Simulation summary

formula & symmetry & case & method & frequency of the lowest Γ-point optical mode (negative values denote imaginary frequencies) [cm⁻¹] \\
\hline
RaAuSeF & P4/nmm & -1.5% biaxial strain in the (110) plane, other dimensions held & hybrid DFT (HSE06) & -51.03 \\